DFT results

compound, space group, system, theory, remark, E_f [eV]
ordered In0.5Al0.5Sb, P3m1, "neutral aluminum-on-indium antisite (Al_In), 36-atom simulation cell, with respect to the elemental phases", DFT (LDA), doubtful: it includes the strain energy of another functional's geometry, -0.08